NaCl-type strontia, uniaxial strain ∥ [110]: +1%, transverse dimensions constant | DD-PBE0 | calculated energy gap: 5.54 eV [observed: unstrained SrO (Fm-3m): band gap 5.7 eV]
Ag2AlBS4 [I-4, No. 82], biaxially strained by -0.75% in the (001) plane | mTASK | calculated energy gap: 3.60 eV
PtAu2Al [I-4m2, No. 119] | DFT (LDA) | calculated energy gap: 0.00 eV
Ta2TiB6 [P6/mmm, No. 191] | SCAN | calculated energy gap: 0.00 eV